DFT results

formula; system; functional; remark; Hf 4f7/2 binding energy shift relative to the substrate peak [eV]; initial-state contribution to the Hf 4f7/2 core-level shift relative to the substrate peak [eV]; final-state (screening) contribution to the Hf 4f7/2 binding energy shift from the substrate line [eV]
OH-terminated m-HfO2(001) (7.6 bridging OH nm⁻²); "surface Hf atom (bonded to 6 O, and to O of the adsorbate; 1.1 Å below the adsorbate-free surface's top heavy atom) beside intact adsorbed RuO4, at a coverage of 0.95/nm²"; r²SCAN ΔSCF on r²SCAN+rVV10 geometries; "its lab check passed, but had no case like this; less sure for a transition metal in a compound"; 0.12; 0.00; 0.12